{"compound": "otherwise H-covered Si(110)", "system": "reaction AsH2* + H* → AsH* + H2(g) (elimination from an adsorbed fragment; the group's H leaves with the other site's H) at two bonded surface atoms (Si-AsH2 and Si-H), 1.25 nm² cell", "method": "transition-state theory on RPBE//r2SCAN+rVV10", "remark": "not checked against measurements; a spin crossing wasn't calculated", "log10 of the barrier-crossing rate constant (k in s⁻¹) at 400 °C": -0.2, "log10 of the barrier-crossing rate constant (k in s⁻¹) at 600 °C": 3.1, "log10 of the barrier-crossing rate constant (k in s⁻¹) at 800 °C": 5.2, "log10 of the barrier-crossing rate constant (k in s⁻¹) at 1000 °C": 6.6}